crystal & space group & theory & superconducting temperature by isotropic Eliashberg theory [K] \\
\hline
NiAs-type AlP & P6$_{3}$/mmc & isotropic Eliashberg theory in r2SCAN & 0.0 \\